Compound	Symmetry	Case	Method	Remark	Result
gaseous CH2Cl2	-	name: dichloromethane	PBE0-D3(BJ)//ωB97X-D3(BJ)	-	vertical ionization energy 11.07 eV; adiabatic ionisation potential (AIP) 10.82 eV
initially bare Cu(111), after adding 9.1 Cl per nm²	-	one impact of a neutral 50 eV Ar atom, incident along the normal, aimed at a point 0.1 Å from the middle of the widest gap between the top atoms, on a line that passes 0.09 Å from Cu 0.5 Å below the top and 1.39 Å from Cu 2.5 Å below the top, slab at 0 K, depths below the host's highest atom, negative above it	r²SCAN molecular dynamics	the pseudopotentials make the closest collision's repulsion too high; one trajectory, not a mean	E_k(slab) after 140 fs 14.86 eV
clean IrO2(110) slab	-	etch step HCl(g) → Cl (on 1 Ir) + H (on 1 O) (HCl splitting its H-Cl bond, starting over Ir and O), in-plane supercell area: 1.20 nm2	r²SCAN+rVV10	not checked against measurements; no saddle was found	activation barrier from the start of the path 0.00 eV
dissociation of adsorbed SiF3 into adsorbed SiF2 and F on Ir(211)	-	-	harmonic transition-state theory on r²SCAN+rVV10//rev-vdW-DF2	the same calculation in rev-vdW-DF2 missed its lab check on barriers	base-10 logarithm of the forward reaction rate constant in s⁻¹ at 200 °C 2.1; base-10 logarithm of the forward reaction rate constant in s⁻¹ at 300 °C 3.8; base-10 logarithm of the forward reaction rate constant in s⁻¹ at 400 °C 5.1; log₁₀(k_−1/s⁻¹), reverse step, per site with θ = 1 for each reacting adsorbate, T = 300 °C 7.1
monoclinic P21/c Hf0.5Zr0.5O2 co-doped with La (12.5%) and Ta (12.5%) on the cation sublattice	-	zero stress, one Hf12Zr12La4Ta4O64 special quasirandom structure (SQS)	HSE06 on r²SCAN+rVV10 geometries	not checked against measurements; the polar phase is strongly distorted	energy relative to the polar o-phase (Pca2_1) -2.6 meV per formula unit
amorphous HfO2 with 6.7 OH/nm²	-	TiCl4 adsorbed, 1.19 nm² periodic slab model	transition-state theory on r²SCAN+rVV10	not checked against measurements; includes a surface proton's move; one patch of a glass that a learned potential made; the adsorbed molecule has a nearly broken bond	Arrhenius activation energy of molecular desorption at 250 °C 2.12 eV; log10 of the frequency factor for molecular desorption in s⁻¹ at 250 °C 18.3; log10 of the rate constant for non-dissociative desorption in s⁻¹ at 150 °C -6.9; log10 of the rate constant for non-dissociative desorption in s⁻¹ at 250 °C -2.1; log10 of the rate constant for non-dissociative desorption in s⁻¹ at 350 °C 1.2; log10 of the rate constant for non-dissociative desorption in s⁻¹ at 450 °C 3.5
TiAs	P63/mmc	r2SCAN structure	r²SCAN + Boltzmann transport with a constant relaxation time	this method missed its lab check on Hall coefficients for a constant mean free path	ordinary R_H at 295 K (H ∥ a, low-field limit, negative if electron-like) -1.04 ×10⁻¹⁰ m³/C; low-field ordinary Hall coeff. (295 K, B ∥ c, n-type negative) -1.75 ×10⁻¹⁰ m³/C; orientationally averaged weak-field ordinary Hall coefficient at 295 K -1.28 ×10⁻¹⁰ m³/C
an extra Li atom in hydrogenated amorphous silicon carbonitride (SiCN:H) with 39% H	-	mean over cells' lowest sites	HSE06 on r²SCAN geometries	not checked against measurements; the glass is a bond-switching model; charge or spin leaves the guest in some cells	(0/+1) CTL above the VBM 3.40 eV
amorphous phase of In-Ga-Zn-O with 3:1:2 cation stoichiometry	-	O atom (bonded to 2 In and 2 Zn; 3.54 Å from the defect) at an O vacancy holding one H (charge +1; as H on metal; the missing O was bonded to 3 In; nearest metals In at 2.0 Å, In at 2.3 Å, In at 2.5 Å, Zn at 3.6 Å and In at 3.7 Å)	r2SCAN	not checked against measurements; a learned potential made the glass; without the cell's charged background, about 0.2 eV higher per unit of positive charge; with the core hole its sign may differ	initial-state O 1s core-level shift (CLS) from the mean O binding energy in the defect-free film 0.06 eV; initial-state chemical shift of the O 1s XPS binding energy from the same atom's defect-free value 0.20 eV
α-cristobalite SiO2(101) surface with 4.9 single silanol groups per nm²	-	Cl atom (in C3H7Cl2HfO; bonded to Hf; accepting an H bond from O; one of 2 alike) of the adsorbed product of the step O-HfCl3* + iPrOH → O-HfCl2(OiPr)* + HCl (earlier: HfCl4 binds at O-H and loses Cl as HCl), surface coverage 0.61 nm⁻²	PBEsol ΔSCF on r²SCAN+rVV10 geometries	its lab check passed, but had no case like this; the product may have lower forms	Cl 2p3/2 XPS peak position on a binding-energy scale zeroed at the adsorbate-free surface's vacuum level and calibrated with one measured line 204.77 eV
ferroelectric LiNbO3	R3c	Al on Nb's site	r2SCAN	this charge state isn't settled	Al site-projected magnetic moment inside the PAW augmentation sphere, defect charge +3 0.00 μB; Al site-projected magnetic moment inside the PAW augmentation sphere, defect charge +1 0.00 μB
the reaction Ti(N(CH3)2)2CpN* → Ti(N(CH3)2)2(Cp)* + N* on N/Ti-terminated TiN(100)	-	-	r²SCAN+rVV10//rev-vdW-DF2	the same calculation in rev-vdW-DF2 missed its lab check; a much lower path may exist; DFT didn't follow the whole path	activation energy (E_a) relative to the adsorbed reactant state 2.59 eV
fluorinated bixbyite In2O3 (111) surface, 3.4 bridging fluorine atoms per nm², after replacing 3.4 O per nm² by 2 F each	-	reaction O(surface) + F2(g) → 2 F(surface) + 1/2 O2(g), in-plane supercell area: 1.78 nm2	RPBE//r²SCAN+rVV10	not checked against measurements; a rebuilt layer, which a real surface needn't reach	mean ΔE_rxn from zero up to this coverage -3.82 eV
coincidence interface of Mo(110) with Ru(0001)	-	15:16 surface unit cells, twist angle 24.7°, in-plane strain in Ru of 3% and 0.9%	PBEsol	not checked against measurements; an idealized interface	work of separation for cleavage within the Mo, with its interfacial layer left attached 6.22 J/m2
gas-phase ion-pair dissociation e⁻ + ScCl3(C2H4) → ScCl2(C2H4)⁺ + Cl⁻ + e⁻	-	-	B2GP-PLYP-D3(BJ)//ωB97X-D3(BJ)	not checked against measurements	thermochemical threshold at 0 K 8.16 eV
nickel silicide (NiSi)	Pnma	vacancy-assisted Ti migration, Ni-site species + V_Ni pair, cell setting with b < a < c	PBEsol on r²SCAN geometries	not checked against measurements	solute–vacancy binding energy (positive = attractive) 0.23 eV